{"formula": "rhombohedral Al3Ga2InSbP5", "sg": "R3", "xc": "HSE12s", "remark": "doubtful: it includes the strain energy of another functional's geometry", "formation energy referenced to the R3 phases of InGa2Al3Sb6 and InGa2Al3P6 [meV atom⁻¹]": 33.28}